| formula | case | functional | remark | result |
|---|---|---|---|---|
| a regular C-C bond with added NH near the interface of SiO2 on the polar faces of 4H-SiC (model 4) | 1.1 Å into the 4H-SiC from interface 1, the Si face, (0001), of 4H-SiC against SiO2 | DFT-r2SCAN | one site in one model; the defect moves or rebonds away from this site; a lower structure may be missing; its depth differs with its charge; not checked against measurements | binding energy with respect to a gas-phase NH radical, positive when bound, with charge q = +1 before and after 5.09 eV |
| diamond-cubic Ge | Ga_Ge–V_Ge, at the measured lattice, charge -2, spin 1/2, about Cs symmetry, nucleus: Ge with 4 Ge at 2.45 to 2.47 Å, 4.3 Å from the atom with the most spin, mean of 2 alike | PBEsol on HSE06 geometries | probably depends on the cell's size; sensitive to the k-mesh; the isotropic part lacks core polarization | isotropic ⁷³Ge hyperfine constant -5.24 MHz; uniaxial part (A∥ − A_iso)/2 of the Ge-73 hyperfine tensor -1.70 MHz |